Computed values

crystal  space group  functional  formation energy [eV/atom]
Rh₃SBr₇  P3m1  r2SCAN+rVV10  -0.55